Zr7Ta9C16 (space group P-1); r2SCAN; calculated density 10.76 g/cm^3; crystal binding energy relative to isolated atoms 8.16 eV/atom; DOS(E_F) 0.27 per eV per atom